Calculated properties

r2SCAN+rVV10 gives Ca4SbTe3 [Pm-3m, No. 221] an E_f of -1.61 eV per atom.
r2SCAN meta-GGA gives Mg6PtGa [I4/mmm] an E_f of -0.27 eV per atom.
r2SCAN meta-GGA predicts that Co4AlSe8 [F-43m] has an E_f of -0.42 eV per atom.
r2SCAN meta-GGA gives ZrTi2NbN4 (zirconium titanium niobium nitride) [P2/m, No. 10] an E_f of -1.71 eV per atom.
r2SCAN+U gives VOF [Pnma] an E_f of -2.82 eV per atom.
r2SCAN meta-GGA gives Y2RhPd intermetallic [Pmc21, No. 26] an E_f of -0.88 eV per atom.
r2SCAN meta-GGA gives La3YAg4 intermetallic [P4/mmm, No. 123] an E_f of -0.27 eV per atom.
r2SCAN meta-GGA predicts that La2RhPt3Ge4 (lanthanum rhodium platinum germanide) [P-4m2, No. 115] has an E_f of -1.02 eV per atom.
r2SCAN meta-GGA predicts that CaIr4Zn8 intermetallic [I4/mmm, No. 139] has an E_f of -0.36 eV per atom.
r2SCAN meta-GGA gives MnNi4Pt [Cmmm] an E_f of -0.21 eV per atom.
r2SCAN+U+rVV10 gives MnFe2Br8 (manganese iron bromide) [C2/m, No. 12] an E_f of -0.78 eV per atom.
r2SCAN meta-GGA predicts that Y8CoIr2 intermetallic [C2/m, No. 12] has an E_f of -0.37 eV per atom.
r2SCAN meta-GGA predicts that Zr6CN3 [R3, No. 146] has an E_f of -1.36 eV per atom.
r2SCAN meta-GGA predicts that AcCsGeO4 [P21/m, No. 11] has an E_f of -2.56 eV per atom.
r2SCAN meta-GGA predicts that Sc2GaGe (scandium gallium germanide) [Amm2, No. 38] has an E_f of -0.83 eV per atom.
r2SCAN meta-GGA predicts that Ca3In2Ga4 intermetallic [P3m1, No. 156] has an E_f of -0.56 eV per atom.
r2SCAN meta-GGA gives Ag3AuSn6 intermetallic [P21/c, No. 14] an E_f of 0.08 eV per atom.
r2SCAN meta-GGA gives NbRuGe [P-62m] an E_f of -0.45 eV per atom.
r2SCAN+U gives CuNiPuO6 (copper nickel plutonium oxide) [P42nm, No. 102] an E_f of -1.53 eV per atom.
r2SCAN meta-GGA predicts that FeLaBC [P4/nmm, No. 129] has an E_f of -0.19 eV per atom.
r2SCAN meta-GGA gives Na3LiU3S8 [R-3m] an E_f of -1.69 eV per atom.
r2SCAN+rVV10 predicts that Rb3ThNp3Se8 (rubidium thorium neptunium selenide) [C2/m, No. 12] has an E_f of -1.79 eV per atom.
r2SCAN meta-GGA predicts that BiLiP2O7 [P21, No. 4] has an E_f of -2.23 eV per atom.
r2SCAN+rVV10 predicts that C7H9NO [Pc, No. 7] has an E_f of -0.21 eV per atom.